## AcOH [R-3m], N substituting for O, 1 in 8
HSE06 results
remark: doubtful: differences from other cells or methods may come from unequal k-meshes, smearings or other settings
largest local magnetic moment (spin contribution): 0.532 μ_B